Simulation summary

r2SCAN+rVV10 run on ordered NiGe0.25Si0.75 in R3 finished: density of states within about 0.2 eV of the Fermi energy = 0.331 states/eV per atom
LAK run on W4Ag in Fmmm, +2.4% (001) biaxial strain finished: density of states within about 0.2 eV of the Fermi energy = 0.538 states/eV per atom